Compound  Space group  Case  Functional  Volume [Å³/atom]
K$_{2}$BaIrO$_{5}$  #71  under 6 GPa pressure  r2SCAN  14.9
B20 chromium monogermanide  #198  (001) biaxial strain, ε = -1%  MACE-MPA-0 (machine-learned potential)  13.6
BaSrGeS$_{4}$  #11  -1.6% uniaxial strain parallel to [100]  PBEsol  25.6
PtNi2Ge4  R-3m  -1.2% biaxial strain in the (0001) plane  PBEsol  14.9
Sc5Hf3As8  R-3m  -  r2SCAN  20.1
Ag$_{2}$AsPO$_{6}$  #12  -  PET-MAD-S 1.6 (machine-learned potential)  12.1
CuIn$_{2}$Bi  #160  (0001) biaxial strain, ε = +1.2%  r2SCAN  25.0
Ta$_{2}$Si$_{5}$C$_{7}$  #160  -  PBEsol  11.4